1. Cs3Cd2Cl7 [I4/mmm]: r2SCAN meta-GGA (remark: without LO-TO splitting) highest zone-center phonon frequency 230 cm⁻¹
2. AuCaGeZn2 [I4mm, tetragonal]: DFT (PBEsol) elastic constant C33 136.6 GPa, elastic constant C44 29.52 GPa, Drude plasma energy (mean over directions) 5.742 eV, Drude plasma energy (in the basal plane) 4.986 eV, Drude plasma energy (along c) 7.014 eV, resistivity times mean free path, ρλ (mean over directions) 13.43 10⁻¹⁶ Ω m²
3. Bi2GeSe4 [R-3m, rhombohedral], at 1.5 GPa: r2SCAN+rVV10 (remark: without LO-TO splitting) highest zone-center phonon frequency 193 cm⁻¹
4. BeTe [P42/mnm, tetragonal]: r2SCAN meta-GGA shear modulus (Hill average) 25.93 GPa, Young's modulus (Hill average) 67.16 GPa, energy relative to the zinc blende structure 70.22 meV/atom, Poisson's ratio (Hill average) 0.295, longitudinal speed of sound in a polycrystal 4.329 km/s
5. chalcopyrite MgSiAs2 [I-42d]: PBEsol+D3(BJ)-ATM (remark: doubtful) mean electronic relative permittivity 10.15, long-wavelength refractive index (mean over directions) 3.185
6. CaLu2S3 [P-3m1, trigonal]: TASK density of states within about 0.2 eV of the Fermi level 0.267 states/eV per atom
7. tetragonal KNbO3, -4.5% uniaxial strain along [001], other dimensions held: r2SCAN meta-GGA (remark: doubtful: two programs disagree under PBEsol) lowest optical phonon at the zone centre (negative if imaginary) -195.1 cm⁻¹
8. Ag3CuTi2 [P-6m2, hexagonal], +1.5% biaxial strain in the (11-20) plane, other dimensions held: r2SCAN meta-GGA density of states within about 0.2 eV of the Fermi level 0.728 states/eV per atom, energy relative to the unstrained cell 6.152 meV/atom, mean in-plane stress, positive in tension 3.931 GPa
9. Ag8BC3 [Pm-3m]: r2SCAN+rVV10 (remark: doubtful: it includes the strain energy of another functional's geometry) formation energy 1.32 eV per atom
10. AlSiW6 [Pm-3, cubic]: r2SCAN meta-GGA resistivity at 300 K 19.8 μΩ cm
11. Ag2YZn2 [I4/mmm, tetragonal], -1.2% biaxial strain in the (110) plane: r2SCAN meta-GGA volume 18.9 Å³ per atom
12. Rh3Pt3Au2Zn4 [I4/mmm]: r2SCAN meta-GGA calculated band gap 0.00 eV